First-principles data

CuI₆InRb₂ (space group I4, no. 79) | HSE | calculated band gap 0.85 eV
Br₄CoCuSe₂ (space group C2, no. 5) | HSE | calculated band gap 1.22 eV
AgCd₂Se₄Tl (space group Pmn2₁, no. 31) | r2SCAN+rVV10 | calculated band gap 0.23 eV
BrPdS (space group C2/m, no. 12) | HSE | calculated band gap 1.41 eV